r2SCAN run on NaAsSe2 (C2/c, no. 15) finished: magnetic moment = 0.00 μB per atom
r2SCAN run on Ba4Pd3ZnP4 (R3) finished: magnetic moment = 0.00 μB per atom